## hexagonal Ge2Sb2Te5 (P-3m1)
r2SCAN+rVV10 results
density: 6.15 g cm⁻³
E$_{coh}$: 3.00 eV/atom
measured: density = 6.441 g/cm³ (trigonal, X-ray density)